Computed values

Within HSE06, Al_Si-C_Si in 3C-silicon carbide (space group F-43m) (in its lowest form at each charge) (remark: not checked against measurements) is found to have a thermodynamic transition level ε(0/-1) relative to the valence band maximum at a hydrostatic volumetric strain of -1.5% of 0.472 eV, a thermodynamic transition level ε(0/-1) relative to the valence band maximum at a hydrostatic volumetric strain of +1.5% of 0.473 eV, a charge transition level ε(0/-1) relative to the VBM at -2% biaxial strain in the (001) plane, most favorable defect orientation of 0.441 eV, a charge transition level ε(0/-1) relative to the VBM at +2% biaxial strain in the (001) plane, most favorable defect orientation of 0.382 eV, a (0/-1) charge transition level above the VBM at -1% strain under uniaxial stress along [110], most favorable defect orientation of 0.431 eV and a (0/-1) charge transition level above the VBM at +1% strain under uniaxial stress along [110], most favorable defect orientation of 0.442 eV.
Within HSE06, Ca_Al-La_Al in sapphire (alumina) (in its lowest form at each charge) (remark: the supercell may bias an open shell's anisotropy; not checked against measurements) is found to have a thermodynamic transition level ε(0/-1) relative to the valence band maximum at a hydrostatic volumetric strain of -1.5% of 1.574 eV, a thermodynamic transition level ε(0/-1) relative to the valence band maximum at a hydrostatic volumetric strain of +1.5% of 1.526 eV, an ε(0/-1) − E_VBM at -2% biaxial (001) strain of 1.612 eV, an ε(0/-1) − E_VBM at +2% biaxial (001) strain of 1.281 eV, a (0/-1) charge transition level above the VBM at -1% strain under uniaxial stress along [100], most favorable defect orientation of 1.576 eV and a (0/-1) charge transition level above the VBM at +1% strain under uniaxial stress along [100], most favorable defect orientation of 1.527 eV.